First-principles data

Compound	Space group	Case	Functional	Remark	Result
pristine Ir(111)	-	ordered monolayer of the phosphonic acid C12H24F3O3P (R-PO(OH)2 → RPO3H* + ½ H2, R = 12,12,12-trifluorododecyl), molecules packed at 4.49 per nm², 2 to a cell	optB88-vdW on rev-vdW-DF2 geometries	not checked against measurements; a thicker slab probably binds a little more strongly	average reaction energy per adsorbate (uncoated surface and gas as reference, negative = favourable) -2.77 eV
amorphous In-Ga-Zn oxide (In:Ga:Zn = 3:2:1)	-	Zn atom (neighbours O at 2.01, 2.02, 2.04, 2.15 and 2.22 Å; nearest metal Ga at 2.96 Å; 3.84 Å from the defect) at an O vacancy (charge +2; the missing O was bonded to 1 In and 2 Ga; nearest metals Ga at 1.7 Å, In at 2.3 Å, Ga at 2.9 Å, Ga at 3.0 Å and In at 3.5 Å)	r2SCAN	not checked against measurements; a learned potential made the glass; without the cell's charged background, about 0.2 eV higher per unit of positive charge; with the core hole its sign may differ	Zn 1s XPS binding energy shift (initial-state approximation) referenced to the mean of all Zn sites in the defect-free film 0.19 eV; Zn 1s binding energy shift in the initial-state approximation, relative to the same atom without the defect 0.27 eV
Si	Fd-3m	Se on Si's site at the 90° Shockley partial, Burgers vector 1/6⟨112⟩, line along ⟨110⟩, glide plane (111), core structure: glide set, with the double-period reconstruction, one defect per 15.4 Å of line	r2SCAN	-	shortest interatomic distance from Se in the bulk crystal (charge state +1) 2.54 Å; Löwdin charge of Se in the bulk, charge state +1 0.04 e; Hirshfeld magnetic moment of Se in the bulk in charge state +1 0.05 μB
Mo interstitial in a-MgSiO$_{3}$	-	energetically preferred site of each cell, arithmetic mean over cells	DD-PBE0 on r2SCAN geometries	not checked against measurements; a learned potential made the glass	(3+/4+) charge transition level above the VBM 2.27 eV; (2+/3+) charge transition level above the VBM 4.40 eV; (+/2+) charge transition level above the VBM 4.51 eV; (0/+) charge transition level above the VBM 5.60 eV
Si dangling bond (Si₂Ge back-bonds) near the interface of HfO$_{2}$/SiO$_{2}$ with Si$_{0.75}$Ge$_{0.25}$(001) strained to the Si lattice	-	0.4 Å into the Si0.75Ge0.25 from interface 1, the upper (001) face of Si0.75Ge0.25 against SiO2, total charge 0, reaction: Si-H + H′2 → Si-H′ + HH′	r2SCAN+rVV10	one path at one site in one model; the same calculation in HSE06 missed its lab check	ΔE$_{IS}$ relative to a lone neutral passivated DB and H$_{2}$ gas -0.35 eV; ΔE of the final state (reference: passivated site alone at q = 0 and free H$_{2}$) 0.00 eV
a single B adatom on bare TiN(111), ending in Ti	-	-	transition-state theory on rev-vdW-DF2	the same calculation in r2SCAN+rVV10 missed its lab check on barriers; the program warned about an electronic state	k$_{hop}$ per path along the easiest direction (T = 25 °C) 0.69 s⁻¹; k$_{hop}$ per path along the easiest direction (T = 100 °C) 310 s⁻¹; k$_{hop}$ per path along the easiest direction (T = 250 °C) 340000 s⁻¹; k$_{hop}$ per path along the easiest direction (T = 400 °C) 1.7e+07 s⁻¹
Ta2N	P-3m1	free-standing 0.62 nm diameter [10-10] nanowire, 12 atoms per repeat, as Ta8N4, 300 K, current along the wire	PBEsol on rescaled r2SCAN geometries	not checked against measurements; another spin state competes	conductance in the ballistic limit 3.99 G₀; ballistic conductance per unit cross-sectional area 1.04 ×10¹⁵ S/m²; per-area ballistic conductance ratio (G/A)/(G/A)_bulk 1.49; σ/σ$_{bulk}$ in the constant relaxation time approximation with τ = τ$_{bulk}$ 0.575; ratio of majority-spin to total ballistic conductance 56 %
alpha-Al2O3	R-3c	Be on Al's site, charge +1, spin 1, about C1 symmetry, nucleus: Be with 3 O at 1.58 to 1.60 Å, part of the defect, 2.8 Å from the atom with the most spin	r2SCAN on HSE06 geometries	-	A$_{iso}$(⁹Be) 0.21 MHz; ⁹Be anisotropic hyperfine parameter b (A∥ = a + 2b) -0.22 MHz; C$_{Q}$(⁹Be) 2.05 MHz; site spin magnetisation (Voronoi-cell integration) -0.003 electrons